Calculations on B on N's site in BN (F-43m) (charge +1, spin 1/2, about Cs symmetry, nucleus: B with 4 N at 1.55 to 1.59 Å, 3.85 Å from the atom with the most spin) with PBEsol on HSE06 geometries (remark: the ground state is unsure) yield an isotropic component of the boron-11 hyperfine interaction of 7.16 MHz, a b(¹¹B) (A∥ = a + 2b) of 2.02 MHz, an e²qQ/h for ¹¹B of 0.49 MHz and a net unpaired spin inside the atomic Voronoi polyhedron of 0.015 electrons.